Simulation summary

compound & space group & case & theory & remark & result \\
\hline
IrCuAl4 & I422 & Ru_Ir defect, site fraction 1/4 & DFT (PBE) & - & density of electronic states g(E) within roughly 0.4 eV on either side of the Fermi level 0.427 states/eV per atom \\
ThCr2Si2-type KNi2Se2 & I4/mmm & - & SCAN & - & density of electronic states g(E) within roughly 0.4 eV on either side of the Fermi level 1.080 states/eV per atom \\
AuCuSnBi & P3m1 & V_Au× defect, 36 atoms per supercell & DFT (PBE) & - & density of electronic states g(E) within roughly 0.4 eV on either side of the Fermi level 0.410 states/eV per atom \\
HfWCN & P3m1 & B_C defect, site fraction 1/9 & DFT (PBEsol) & - & density of electronic states g(E) within roughly 0.4 eV on either side of the Fermi level 0.389 states/eV per atom \\
tr3-calcium disilicide & - & As_Si defect, site fraction 1/32 & PBEsol+D3(BJ) & doubtful & density of electronic states g(E) within roughly 0.4 eV on either side of the Fermi level 0.262 states/eV per atom \\
Al & Fm-3m & - & r2SCAN meta-GGA & - & density of electronic states g(E) within roughly 0.4 eV on either side of the Fermi level 0.361 states/eV per atom \\
Li2Pd2PtSN8 & C2/m & - & DFT (PBE) & - & density of electronic states g(E) within roughly 0.4 eV on either side of the Fermi level 0.569 states/eV per atom; E_mix (ref. Li2Pd3SN8 and Li2Pt3SN8, both R-3m) -7.053 meV atom⁻¹ \\
SiC & C2 & neutral Si vacancy (site 2 of 3), 30-atom cell & DFT-LDA & - & density of electronic states g(E) within roughly 0.4 eV on either side of the Fermi level 0.134 states/eV per atom \\